r2SCAN+rVV10 run on (130) CuZr3O surface in Cmcm finished: surface energy γ = 1.90 J m-2